We ran r2SCAN+rVV10 on a surface Si atom (bonded to 3 O, and to C of the adsorbate; 3.5 Å below the adsorbate-free surface's top heavy atom) beside reacted AlEt3 (split into C4H10Al (on O) and C2H5 (on Si)) on a-SiO₂ (4.1 OH/nm²) (adsorbate coverage of 0.69 per nm²) (remark: one small patch, and a learned potential made the glass; the surface is metastable, as it has a lower form; other products may be lower) and found that its shortest Si–O bond is 1.62 Å, its largest bond length d(Si–O) is 1.64 Å and its silicon–carbon bond distance to the adsorbate is 1.85 Å.